DFT results

compound, symmetry, case, theory, remark, surface energy [J/m2]
Ti6Al2O, P-3m1, "(0001) surface, 9.3 Å film", LDA, doubtful: it includes the strain energy of another functional's geometry, 2.46